{"formula": "NaLiMn4S8", "sg": "F-43m", "case": "-1% biaxial strain in the (110) plane", "xc": "GGA-PBEsol", "net spin moment [μB per atom]": 0.71}
{"formula": "Cs2InTiH6", "sg": "Fm-3m", "xc": "HSE", "net spin moment [μB per atom]": 0.10}